V6ZnAl5 (space group Immm), (001) surface, ending in V2Al over Al
functional: r2SCAN
moment within spheres of topmost atoms (V): 2.33 μB

orthorhombic Pt₅Fe (010) surface (space group Cmmm), terminated by 2 Pt over FePt
functional: r2SCAN
moment within spheres of topmost atoms (Pt): 0.34 μB
moment within spheres of topmost atoms (Fe): 3.58 μB

AgRuO3 (space group R-3), (01-12) surface, ending in O over O
functional: r2SCAN
moment within spheres of topmost atoms (Ru): 0.33 μB

mawsonite (SnFe₂Cu₆S₈), (110) slab, terminated by a half-occupied layer of Cu over 2 S
functional: r2SCAN
moment within spheres of topmost atoms (Fe): 3.06 μB